First-principles data

* thermal ALD of Al3Ti on Al-terminated Al3Ti(110) using TiBr4, AlCl3 and H2 in sequence, doses: 10 Pa for 2 s then 100 Pa for 10 s then 100 Pa for 10 s, with 5 s purges: a mean-field microkinetic model on rev-vdW-DF2 (worse than guessing on published processes) (remark: this model missed its lab check; saturation is unsure, as dense layers rebuild the surface; no growth of Al3Ti; that may be false, as this functional puts deposition too far uphill) net Al gain per ALD cycle at a substrate temperature of 100 °C 0.00 atoms/nm², net Ti gain per ALD cycle at a substrate temperature of 100 °C 0.00 atoms/nm², net Al gain per ALD cycle at a substrate temperature of 200 °C -0.20 atoms/nm², net Ti gain per ALD cycle at a substrate temperature of 200 °C -0.067 atoms/nm²
* reaction TaCl5(g) + 11 SiH2Cl2(g) → TaSi2(s) + 9 SiHCl3(g) + 13/2 H2(g): ωB97M-V with measured sublimation enthalpies and rev-vdW-DF2's formation energy of the solid (remark: this method missed its lab check) reaction enthalpy at 298 K -2.88 eV
* isolated system of one neutral lithium atom and one neutral cadmium atom, lowest-energy spin-unrestricted solution found: scalar-relativistic r2SCAN net number of unpaired electrons at 0.8 Å 1, net number of unpaired electrons at 0.9 Å 1, net number of unpaired electrons at 1 Å 1, net number of unpaired electrons at 1.1 Å 1, net number of unpaired electrons at 1.2 Å 1, net number of unpaired electrons at 1.3 Å 1
* gaseous ZrCl2(OH), name: dichloro(hydroxo)zirconium: ωB97M-V without VV10//ωB97X-D3(BJ) (remark: not checked against measurements) mean static electronic polarisability 11.5 Å³
* Cl⁻ + BeCl⁺ ion-pair channel of gas-phase BeCl2 under electron impact: PBE0-D3(BJ)//ωB97X-D3(BJ) (remark: not checked against measurements) reaction threshold energy from thermochemistry at 0 K 10.70 eV
* cubic In2O3, Ru atom occupying an In lattice site, Wyckoff site 8a, coordination number 6 with O ligands, mean distance 2.18 Å, optimal growth conditions for this dopant, elemental-referenced chemical potentials 0 eV (Ru) and -1.94 eV (In): r2SCAN with HSE06 band edges (remark: the defect may not keep this charge in a larger cell; not checked against measurements) defect formation energy at the valence band maximum (q = +3) -2.99 eV
* a-SiO2, surface OH number density = 4.1 per nm², etch step (*O)2SiF2 + HF(g) + H2O(g) → (*O)SiF3 + *OH + H2O(g) (HF breaking the Si-O back bond, with H2O as the proton's relay), one Si at the site coordinated before the step to F at 1.58 and 1.58 Å and O at 1.59 and 1.61 Å, 1.45 nm² simulation cell: RPBE//r2SCAN+rVV10 (remark: not checked against measurements; a better way to the gas may need less; one patch of a glass that a learned potential made; one site of one small amorphous model; the reference surface relaxed to a lower form; the surface is metastable, as it has a lower form) product desorption energy 0.30 eV
* an adatom of W on free-standing monolayer WS2 (2H) under 2% biaxial tension: rev-vdW-DF2 (remark: the same atoms are lower as another defect; not checked against measurements) binding energy of the free neutral atom to the sheet (positive if bound) 3.01 eV
* free-standing HfO2 slab (parent phase: polar orthorhombic Pca21, orientation: (101), cation layers: 6), P along c, adsorption of 1 OH⁻ on the P+ surface and 1 H⁺ on the P− surface per 36 Å²: one-shot HSE06 on r2SCAN+rVV10 orbitals and geometries (remark: not checked against measurements; sensitive to the arrangement of H; the k-mesh can miss a band edge) depth of the bulk conduction band minimum below the vacuum level of the positive polar face 0.98 eV, EA (bulk band edge, negative polar face) 0.85 eV
* the reaction Si3H8* → SiH3SiH2* + SiH3* on Sc/Si-terminated ScSi(010) (axes c < a < b): harmonic transition-state theory on optB88-vdW//rev-vdW-DF2 (remark: the same calculation in rev-vdW-DF2 missed its lab check on barriers; it probably has a faster way to split) base-10 logarithm of the forward reaction rate constant in s⁻¹ at 200 °C 12.8, base-10 logarithm of the forward reaction rate constant in s⁻¹ at 300 °C 13.0, base-10 logarithm of the forward reaction rate constant in s⁻¹ at 400 °C 13.1, log10 of the site-normalized backward rate constant in s⁻¹ at unit coverages, 300 °C 5.8, log10 of the reactive sticking coefficient at 300 °C 0.0
* β-Si3N4, complex formed by a N vacancy defect and a C atom occupying a N lattice site, charge 0, Cs symmetry, local vibrational mode: the only one, mainly a stretch of Si-C: RPBE at r2SCAN's lattice harm. freq. 1192 cm^-1
* bare Ru(0001), reaction Ru(EtCp)(NC4H4) → Ru(EtCp)* + NC4H4* (Ru(EtCp)(NC4H4) = (ethylcyclopentadienyl)(pyrrolyl)ruthenium) at a full inhibitor layer of acetic acid (bound by AcOH → C2H3O2* + ½ H2; 7.6 per nm²), less one molecule per cell,, 1.57 nm² cell, gas at 10 Pa: transition-state theory on r2SCAN+rVV10 (remark: not checked against measurements; a surface atom is drawn up, over an unknown barrier; an inhibitor lifts off the surface, over an unknown barrier; from a constrained structure, not a true saddle; includes a rearrangement of the surface; the inhibitors move aside, over an unknown barrier; with estimated vibrations) log₁₀ of the Arrhenius prefactor for the surface reaction starting from the adsorbed state, in s⁻¹, at 250 °C 12.9, log10(k/s⁻¹) from the adsorbed state at 250 °C -56.5
* ZnO (P63mc) with Mg on 1.39% of the Zn sites (5.9×10²⁰ cm⁻³), periodic array of neutral dopants, at the undoped r2SCAN lattice, no spin-orbit coupling: r2SCAN meta-GGA (remark: not checked against measurements) ΔE_VBM (doped minus undoped, host cores aligned) -0.014 eV, VBM spectral weight 99 %, Mg character of the VBM 0.0 %, conduction-band shift ΔEc relative to the undoped crystal, aligned at the host cores 0.020 eV, unfolded spectral weight of the conduction band minimum 100 %, Mg share of the CB edge 0.3 %
* amorphous InGaZnO4 (cooled at 3 K/ps), O atom (bonded to 1 In, 1 Ga and 1 Zn; 3.87 Å from the defect) at an O vacancy (charge +2; the missing O was bonded to 1 In, 1 Ga and 1 Zn; nearest metals Zn at 2.3 Å, Zn at 2.8 Å, Ga at 3.0 Å, Ga at 3.0 Å and In at 3.2 Å): r2SCAN meta-GGA (remark: not checked against measurements; a learned potential made the glass; without the cell's charged background, about 0.2 eV higher per unit of positive charge; with the core hole its sign may differ) initial-state ΔBE(O 1s) vs. the O mean in the defect-free film 0.11 eV, ΔEB(O 1s, initial state) with respect to the same site in the defect-free cell -0.16 eV
* decomposition of surface-bound CH3C to surface-bound CH2C and hydrogen adatom on Ni(111): rev-vdW-DF2 (remark: this method missed its lab check) ETS − EIS, with the adsorbed reactant as initial state 0.91 eV
* Tl-substituted Si (Fd-3m, dopant site fraction 3.12%, dopant density 1.5×10²¹ cm⁻³), regularly spaced neutral dopants, constrained to the pristine r2SCAN cell, no SO coupling: HSE06 on r2SCAN geometries (remark: this method missed its lab check; the mass is rough, as the band is strongly mixed) hole optical effective mass 0.390 m_0, bare plasma frequency ωp 2.34 eV